Calculated properties

| Crystal | Space group | Case | Method | Result |
|---|---|---|---|---|
| tetragonal Al2 Ni1 Ti1 | I4/mmm | +4.5% uniaxial strain along [001] | MACE-MPA-0 (machine-learned potential) | softest optical mode frequency at q = 0 (negative if unstable) 139.1 cm-1 |
| tetragonal Fe1 Ni1 Pt1 | I4mm | - | PBEsol | calculated energy gap 0.00 eV |
| cubic Al1 Pt1 W6 | Pm-3 | - | EAM (force field) | mean atomic volume 16.7 A^3/atom |
| cubic Cd1 Mg2 Pb1 | F-43m | on the lattice of Li2CdPb | PBEsol | calculated energy gap 0.00 eV |